First-principles data

Task: estimate the r2SCAN+rVV10 result for Cr(CO)6/a-SiO2 with 4.1 surface OH groups per nm² (adsorbed without dissociation, 0.69/nm²) (remark: one small patch, and a learned potential made the glass; the surface is metastable, as it has a lower form).
Answer: shortest donor-H-to-acceptor distance in O-H···O hydrogen bonds from the surface 1.88 Å, maximum adsorption-induced Cr–C bond length change -0.034 Å and maximum adsorption-induced C–O bond length change 0.011 Å

Task: estimate the r2SCAN+rVV10 result for atomic Br adsorbed on Si(100)-(2×1), with one OH and one H on each dimer, and every OH on the same side of the row (coverage 0.85 per nm²) (remark: a self-trapped state could be lower; the gap nearly closes, so it's sensitive to the cell and method).
Answer: smallest H-acceptor separation among surface-donated O-H···Br hydrogen bonds 2.26 Å

Q: What does r2SCAN+rVV10 give for butanal adsorbed on β-Si3N4(0001) with 6.0 F and 6.0 NH per nm² (adsorbed without dissociation, 0.67/nm²)?
A: The smallest H-acceptor separation among surface-donated N-H···O hydrogen bonds is 2.09 Å.

Task: estimate the r2SCAN+rVV10 result for (3-aminopropyl)triethoxysilane adsorbed on hydroxylated α-Al2O3(0001), with 15.3 bridging OH per nm² (adsorbed without dissociation, 0.73/nm²).
Answer: smallest H-acceptor separation among surface-donated O-H···N hydrogen bonds 1.82 Å, maximum adsorption-induced C–O bond length change 0.013 Å and maximum adsorption-induced Si–O bond length change 0.012 Å

Q: What does r2SCAN+rVV10 give for HF on the Ge(100)-(2×1):Cl surface, one Cl on every dimer atom (adsorbed without dissociation, 0.78/nm²)?
A: The shortest F-H···Cl hydrogen bond length, from adsorbate H to acceptor Cl is 2.15 Å and the maximum adsorption-induced F–H bond length change is 0.021 Å.

Q: What does r2SCAN+rVV10 give for SiMe3Cl adsorbed on hydroxylated wurtzite ZnO(0001), with 5.6 bridging OH per nm² (coverage 0.92 per nm², intact) (remark: the slab has an unscreened polarization field; at best metastable, as a reacted form is lower in r2SCAN+rVV10)?
A: The smallest H-acceptor separation among surface-donated O-H···Cl hydrogen bonds is 2.54 Å and the maximum adsorption-induced Si–Cl bond length change is 0.017 Å.

Task: estimate the r2SCAN+rVV10 result for EtOH adsorbed on amorphous Si2N2O with 1.7 NH2, 3.4 OH and 3.4 NH per nm² (adsorbed without dissociation, 0.85/nm²) (remark: one small patch, and a learned potential made the glass; the surface is metastable, as it has a lower form).
Answer: shortest donor-H-to-acceptor distance in O-H···O hydrogen bonds from the surface 1.68 Å, maximum adsorption-induced O–H bond length change 0.020 Å and maximum adsorption-induced C–O bond length change 0.011 Å

Task: estimate the r2SCAN+rVV10 result for WCl6 on NH-terminated TiN(111), with 1 ML NH in the next-layer N sites (adsorbed without dissociation, 1.08/nm²) (remark: an idealized termination).
Answer: smallest H-acceptor separation among surface-donated N-H···Cl hydrogen bonds 2.42 Å and maximum adsorption-induced W–Cl bond length change 0.129 Å

Q: What does r2SCAN+rVV10 give for atomic F adsorbed on GaN(0001) where three quarters of the top Ga atoms bear NH2 and one quarter bear NH3 (θ = 0.95 nm⁻²) (remark: the slab has an unscreened polarization field; at best metastable, as a reacted form is lower in r2SCAN+rVV10)?
A: The smallest H-acceptor separation among surface-donated N-H···F hydrogen bonds is 1.33 Å.